Calculated properties

Formula  Symmetry  Method  Result
CrCuO<sub>3</sub>  C2/m  HSE  theoretical bandgap 0.1 eV
SnGa<sub>6</sub>Te<sub>10</sub>  C2  r2SCAN+rVV10  formation energy -0.4 eV atom⁻¹
YBaKSi<sub>2</sub>O<sub>7</sub>  P2<sub>1</sub>/c  r²SCAN  electron effective mass m<sub>n</sub>* (density of states) 0.51 m₀; effective DOS N<sub>c</sub> (T = 300 K) 9.2e+18 per cm³; energy difference between the first and second conduction bands 0.70 eV; hole effective mass m<sub>h</sub>* 2.9 m₀; m*<sub>DOS</sub>,h 2.7 m₀; effective valence band density of states (300 K) 1.1e+20 per cm³
BaAg2SiSe2S2  C2  r2SCAN+rVV10  elastic constant C<sub>11</sub> 75.7 GPa; elastic constant C<sub>12</sub> 37.0 GPa; elastic constant C<sub>13</sub> 40.6 GPa; elastic constant C<sub>22</sub> 58.4 GPa; elastic constant C<sub>23</sub> 41.9 GPa; elastic constant C<sub>33</sub> 78.9 GPa
AlLuO<sub>3</sub>  Cmcm  r²SCAN  theoretical minimum direct band gap 4.13 eV
Y3IrSi3  C2/m  r²SCAN  imaginary part of the interband dielectric function at 3 eV 14; imaginary part of the interband dielectric function at 5 eV 9.1
AgNa<sub>3</sub>Cl<sub>4</sub>  I4/mmm  r²SCAN  Ag 4d orbital occupancy per atom 9.9; DOS-weighted average of E − E<sub>VBM</sub> over occupied Ag 4d states -2.11 eV; Cl 3p orbital occupancy per atom 5.7; DOS-weighted average of E − E<sub>VBM</sub> over occupied Cl 3p states -2.92 eV
YAsSe<sub>4</sub>  P-1  r2SCAN+rVV10  elastic constant C<sub>11</sub> 67.9 GPa; elastic constant C<sub>12</sub> 9.5 GPa; elastic constant C<sub>13</sub> 14.4 GPa; elastic constant C<sub>22</sub> 56.6 GPa; elastic constant C<sub>23</sub> 7.9 GPa; elastic constant C<sub>33</sub> 24.9 GPa